| Crystal | Space group | System | Functional | Remark | Result |
|---|---|---|---|---|---|
| HF-mediated Si–O bond scission in the SiO2 model cluster Si(OSiH3)2F-OSiH3 in water | - | extra explicit waters: 3, etchant: 1 M, mechanism: associative | r2SCAN-D4/SMD//B3LYP-D4 | this method missed its lab check; the change with temperature is unreliable | log10 k (Eyring, per bond, k in s⁻¹, 80 °C, 1 M etchant) 4.7 |
| LuMo6S8 | R-3, rhombohedral | crystal structure from r2SCAN | LAK + Boltzmann transport with a constant mean free path | not checked against measurements | [ρ(B) − ρ(0)]/ρ(0) (orbital, B ⊥ J, mean of three axes, Bλ = 100 T nm) 1.2 %; [ρ(B) − ρ(0)]/ρ(0) (orbital, B ⊥ J, mean of three axes, Bλ = 1000 T nm) 28 %; longitudinal orbital MR (three-axis average, field × mean free path = 100 T nm) 0.45 %; longitudinal orbital MR (three-axis average, field × mean free path = 1000 T nm) 15 % |
| bare W(100) | - | one impact of a neutral 15 eV He atom, incident along the normal, on a line that passes 1.08 Å from W at the top and 1.44 Å from W 1.5 Å below the top, slab at 0 K | r2SCAN molecular dynamics | not checked against measurements; one trajectory, not a mean | number of substrate bonds left broken 0.00 |
| gaseous AsCl2(OEt)⁻ | - | doublet, anion of: dichloro(ethoxy)arsine | ωB97X-D3(BJ) | - | distance from central As to ligand Cl 2.473 angstrom; As-O internuclear distance 1.777 angstrom; Cl–As–Cl interatomic angle 160 °; Cl–As–O valence angle 90 ° |
| gaseous SiMeF2 | - | name: difluoro(methyl)silicon | CCSD(T)//ωB97X-D3(BJ) | - | adiabatic electron affinity (AEA) 1.62 eV |
| bare Ir(111) | - | etch step SF6(g) → 3 F (each on 1 Ir) + SF3 (near the surface, with no covalent bond to it), where the SF3 is held as a cation (SF6 breaking its S-F bond), 1.02 nm² cell | r2SCAN+rVV10 | not checked against measurements; a structure isn't fully relaxed | activation energy from the adsorbed state 0.84 eV; transition state energy with respect to the separated reactants 0.53 eV; activation barrier in the reverse direction 1.94 eV; overall activation energy, taken as the largest climb from any state to a later one 0.84 eV |
| CH3CH(CH3)CH3 on Al-terminated RuAl(100) | - | - | r2SCAN+rVV10//rev-vdW-DF2 | the same calculation in rev-vdW-DF2 missed its lab check on binding energies | Gibbs free energy change on adsorption (harmonic) at 200 °C and 10 Pa 0.70 eV; Gibbs free energy change on adsorption (harmonic) at 300 °C and 10 Pa 0.91 eV; Gibbs free energy change on adsorption (harmonic) at 400 °C and 10 Pa 1.12 eV |
| Si at the coincidence interface of Rh(111) with O-terminated α-quartz SiO2(0001) | - | one solute atom per 0.81 nm², matched at 13:4 surface cells, rotated by 13.9°, SiO2 strained by -1.5% and -1.5% | DFT (PBEsol) | the same calculation in r2SCAN missed its lab check; an idealized interface, with no sites tried inside the SiO2; a lower, rearranged form isn't counted; the fracture surfaces are metastable; the bare oxygen-rich face may have a lower form | ΔW_sep per solute atom (Rice-Wang), solute on the Rh fracture surface, negative for embrittlement 0.00 eV |
| initially bare AlN(10-10) with 1.1 N per nm² removed and 3 Br put in place of each | - | surface unit cell of 0.93 nm² | r2SCAN+rVV10 | from a provisional projection | mean Br-Al ICOHP for added Br bonded to 1 Al -6.60 eV; mean bromine–aluminum bond order (ICOBI) for added bromine bound to 1 Al 0.86 |
| amorphous SiO2 with a surface OH density of 4.1 nm⁻² | - | surface O atom (bonded to Si, and to Si of the adsorbate; 0.5 Å below the adsorbate-free surface's top heavy atom) beside reacted SiH3(NiPr2) (split into C6H16NSi (on O) and H (on Si)), adsorbed at an areal density of 0.69/nm² | HSE06 ΔSCF on r2SCAN+rVV10 geometries | its lab check passed, but had no case like this; one small patch, and a learned potential made the glass; the surface is metastable, as it has a lower form; other products may be lower | O 1s BE (vs. E_vac of the adsorbate-free surface, one-point calibration to experiment) 538.11 eV; binding energy offset of the oxygen 1s photoemission peak from the substrate's own peak -0.06 eV |
| amorphous oxide with a metal composition of In:Ga:Zn = 1:3:6 | - | O atom (bonded to 2 In and 2 Zn; 3.77 Å from the defect) at an O vacancy holding one H (charge -1; as H on metal; the missing O was bonded to 2 Ga and 2 Zn; nearest metals Ga at 1.3 Å, Zn at 1.8 Å, Zn at 2.0 Å, Zn at 3.1 Å and Ga at 3.6 Å) | r2SCAN meta-GGA | such values missed their lab check; a learned potential made the glass; metals trap two of the electrons, and in HSE06 such forms are almost never as stable as charge +1; includes a lasting rearrangement of the glass | ¹⁷O NMR quadrupolar coupling parameter C_Q 3.20 MHz; asymmetry parameter of the nuclear quadrupole interaction 0.14 |
| ZnO (zinc monoxide) | - | Sn(Zn)–v(Zn) pair, defect charge +1, electron spin 1/2, point symmetry ~C1 | PBEsol on HSE06 geometries | - | sum of O atomic spin populations 0.87 electrons; sum of Sn atomic spin populations 0.00 electrons; sum of Zn atomic spin populations 0.13 electrons |
| (Mg, Si)-codoped w-GaN with Mg on 25% and Si on 25% of cation sites | - | zero external stress, single Ga24Mg12Si12N48 SQS cell, concerted ferroelectric switching via layered hexagonal geometry | DFT-LDA | not checked against measurements | polarization switching barrier 377.4 meV per formula unit; energy of the switched state referenced to the as-built state, dopants staying on the same sites 18.0 meV per formula unit; spontaneous polarization Ps (half the switched charge along c) 135.7 μC/cm² |
| gas-phase reaction AlClF2 → AlClF + F | - | - | CCSD(T)//PBE0-D3(BJ) | not checked against measurements | ΔH_298K of reaction 646.5 kJ/mol |
| reaction of [Ge(OH)5]⁻ with C2H4O2 in water to give [Ge(C2H3O2)(OH)4]⁻ and H2O | - | ligand, in any protonation state: acetate | DLPNO-CCSD(T)/CBS//B3LYP-D4 plus ωB97M-V/SMD solvation with no outer waters | not checked against measurements, and ωB97M-V/SMD's mean absolute error on binding constants is 8.1 log units | logarithm of the equilibrium constant (log_10 K) at 25 °C 5.5 |
| Mo(NMe2)4 adsorbed on bare RuO2(110) | - | not dissociated, surface concentration 0.85E14 cm-2 | r2SCAN+rVV10 | the slab's magnetism is unchecked; the slab's magnetism is probably much exaggerated; at best metastable, as a reacted form is lower in r2SCAN+rVV10 | surface distortion energy 0.77 eV; ΔE_def of the adsorbate 2.42 eV; adsorbate-surface interaction energy E_int at the adsorbed geometry -7.59 eV; nonlocal dispersion contribution to the adsorption energy -1.31 eV |
| third intermediate in the aqueous cleavage of the Si-N bond of Si(NH2)2F-N(SiH3)2 (a cluster model of silicon nitride) by acid hydrolysis with H3O⁺ | - | 3 further explicit waters, etchant at 1 mol/L, associative path; at this point: adduct | ωB97M-V/SMD//B3LYP-D4 | - | Wiberg bond order (WBO) of the silicon–nitrogen bond to the leaving group 0.70; charge of the central Si in Knizia's intrinsic atomic orbital scheme 1.86 e; q_IAO(leaving N) -1.35 e; WBI of the newly formed Si–O bond 0.78 |
| polar orthorhombic (Pca21) ZrO2 with Ca on 3.12% of the cation sites and compensating vacancies on 1.56% of the O sites | - | (111) film at -1% biaxial strain, one quasi-random Zr31CaO63 cell, uniform polarization reversal through the tetragonal structure | HSE06 on r2SCAN+rVV10 geometries | not checked against measurements | polarization switching barrier 32.3 meV per formula unit |
| AsH(NH2) → AsH + NH2 (gas phase) | - | - | PBE0-D3(BJ)//ωB97X-D3(BJ) | not checked against measurements | 0 K bond dissociation energy 2.74 eV |
| a-InGaZnO4 cooled at a rate of 3 × 10¹² K/s | - | In atom (bonded to 5 O; 2.62 Å from the defect) at an O vacancy (charge +2; the missing O was bonded to 3 In and 1 Zn; nearest metals In at 2.2 Å, In at 2.3 Å, In at 2.6 Å, Zn at 2.7 Å and Ga at 3.1 Å) | r2SCAN meta-GGA | such values missed their lab check, which had only other elements; a learned potential made the glass | ¹¹⁵In NMR quadrupolar coupling parameter C_Q 159 MHz; asymmetry parameter of the nuclear quadrupole interaction 0.89 |
| gaseous SnF2(NH2) | - | name: amidodifluorotin | ωB97M-V//ωB97X-D3(BJ) | - | Sn 5s character of the added electron's orbital in the geometry-optimised anion 31 %; Sn 5p character of the added electron's orbital in the geometry-optimised anion 28 %; N 2p character of the added electron's orbital in the geometry-optimised anion 22 %; F 2p character of the added electron's orbital in the geometry-optimised anion 12 %; rms radius of the added electron's orbital at the anion equilibrium geometry 1.9 angstrom |
| 4H-SiC (P63mc) with N on 2.08% of the Si sites (1.0×10²¹ cm⁻³) | - | periodic array of neutral dopants, site beside 4 C (hexagonal), at the undoped r2SCAN lattice, site symmetry 3m, no spin-orbit coupling | TASK on r2SCAN geometries | not checked against measurements; another form is close in energy, and other methods may prefer it | host-core-aligned shift of the valence band maximum (VBM) with doping -0.007 eV; unfolded spectral weight of the valence band maximum 97 %; N character at the top of the valence band 0.3 %; exchange splitting of the valence band maximum (minority minus majority spin) 0.023 eV; CBM shift upon doping, with host-core alignment 0.052 eV; Bloch spectral weight of the CB edge 95 % |
| InP (space group F-43m) doped with 7.3×10²⁰ cm⁻³ C occupying 3.7% of the P sublattice | - | neutral dopants in a periodic supercell, lattice constants fixed at the undoped r2SCAN+rVV10 values, without SOC | LAK on r2SCAN geometries | not checked against measurements | host-core-aligned shift of the valence band maximum (VBM) with doping 0.058 eV; unfolded spectral weight of the valence band maximum 98 %; C character at the top of the valence band 3.6 %; CBM shift upon doping, with host-core alignment -0.120 eV; Bloch spectral weight of the CB edge 90 %; C character of the CBM 4.3 % |
| gas-phase reaction TaCl4(OEt) → TaCl4 + OEt | - | - | a collision-limit estimate on ωB97M(2)//PBE0-D3(BJ) | not checked against measurements | upper limit of log10 k∞ (k∞ in s⁻¹) at 200 °C -24.6; upper limit of log10 k∞ (k∞ in s⁻¹) at 300 °C -16.9; upper limit of log10 k∞ (k∞ in s⁻¹) at 400 °C -11.4 |